Computed values

| Compound | Symmetry | Case | Method | Remark | WF [eV] |
|---|---|---|---|---|---|
| Sc3RuPt2 | P-3m1 | (10-10) surface, 15.8 Å film | DFT-PBEsol | - | 3.6 |
| Co2Si | Pnma | (110) surface, 4.4 Å film | hybrid DFT (HSE06) | - | 4.5 |
| In2S2Se | - | neutral S vacancy (V_S) in a sheet, 35-atom cell | r2SCAN+SOC | doubtful | 5.2 |
| TiTaZnC(11-20) | No. 160 | 9.2 Å film | DFT-PBEsol | - | 3.3 |
| Fe3Al2(100) | No. 43 | 8.6 Å film | hybrid DFT (HSE06) | doubtful: the cells may differ in a second way, such as a distortion that only some of them made, so their differences needn't come from the stated change | 4.7 |
| W6Ag | R-3 | (10-10) surface, 3.4 Å film | optB88-vdW | - | 4.9 |
| Fe3As(10-10) | No. 194 | 4.3 Å film | hybrid DFT (HSE06) | doubtful | 4.3 |
| TiTaW2 | F-43m | (110) surface, 9.0 Å film | DFT (r2SCAN) | - | 4.8 |
| Sc4PdNi3(10-10) | No. 166 | 3.9 Å film | hybrid DFT (HSE06) | - | 2.8 |
| SrPtZn(11-20) | No. 187 | 6.5 Å film | HSE12s+SOC | - | 3.2 |
| ZrGa2Al3(001) | No. 15 | 7.8 Å film | HSE12s | - | 4.2 |
| SrCd2 | - | slab cut parallel to the (110) plane, about 11 Å thick, with Mg for the outermost Cd | hybrid DFT (HSE06) | - | 3.0 |
| La2Pd2Sn(100) | No. 127 | 11.7 Å film | DFT (r2SCAN) | - | 2.6 |
| SrPtCuAl5(010) | No. 44 | 18.2 Å film | DFT (r2SCAN) | - | 3.9 |
| PdNi4S8(001) | No. 216 | 14.2 Å film | DFT (r2SCAN) | - | 5.5 |
| SrCaNiZn | R3m | (11-20) surface, 6.3 Å film | DFT (r2SCAN) | - | 3.0 |
| ScTe3 | - | freestanding sheet | DFT (LDA) | doubtful | 4.7 |
| YHf2N3(11-20) | No. 164 | 4.9 Å film | DFT-PBEsol | - | 3.2 |
| Mn2Ge(10-10) | No. 189 | 22.3 Å film | DFT-PBEsol | - | 4.3 |
| Ta3W2Ru | P4/mmm | (110) surface, 9.0 Å film | r2SCAN+SOC | - | 4.7 |
| Ca2Ni | Pnma | (010) surface, 7.9 Å film | OFR2 | - | 2.8 |
| Ti3MoGa2 | P4/mmm | (110) surface, 6.8 Å film | DFT (r2SCAN) | - | 4.5 |
| Ba | - | slab cut parallel to the (0001) plane, about 14 Å thick, with Sr for the outermost Ba | LDA+U | - | 2.4 |
| NbRuNiAl | I-4m2 | (100) surface, 8.0 Å film | DFT (r2SCAN) | - | 4.4 |